{"compound": "Sr4Zr4O11", "space_group": "P1", "system": "Y substituting for Zr (site 4 of 4), 1 in 8", "method": "SevenNet-0+D3(BJ) (machine-learned potential)", "substitution energy [eV]": -0.7}
{"compound": "TiTa3Co7Cu", "space_group": "P3m1, no. 156", "system": "Fe-on-Co substitution (next to 6 Co), 1 in 21", "method": "PET-OMat-S (machine-learned potential)", "substitution energy [eV]": 0.0}
{"compound": "cubic sodium tetraselenophosphate", "space_group": "I-43m, no. 217", "system": "Sb-on-Se substitution, 1 in 16", "method": "DFT-r2SCAN", "substitution energy [eV]": 2.3}
{"compound": "Ta3Al2C", "space_group": "P4132", "system": "P substituting for C, 1 in 4", "method": "SCAN", "remark": "doubtful: it includes the strain energy of another functional's geometry", "substitution energy [eV]": 0.8}
{"compound": "BaSrRhO3", "space_group": "C2/m, no. 12", "system": "S-on-O substitution (site 2 of 3), 1 in 18", "method": "DFT-HSE06", "remark": "doubtful: it includes the strain energy of another functional's geometry", "substitution energy [eV]": 2.0}
{"compound": "La3In5", "space_group": "Cmcm, no. 63", "system": "Ge-on-In substitution (site 3 of 3), 1 in 20", "method": "DFT-r2SCAN", "substitution energy [eV]": -0.4}
{"compound": "MgRh2Zn3Si2", "space_group": "P3m1", "system": "Ge substituting for Si (site 1 of 2), 1 in 8", "method": "DFT-r2SCAN", "substitution energy [eV]": 0.5}
{"compound": "Pd3Au3Ga2", "space_group": "P-62m, no. 189", "system": "Zn-on-Pd substitution, 1 in 9", "method": "DFT-PBEsol", "remark": "doubtful", "substitution energy [eV]": 0.6}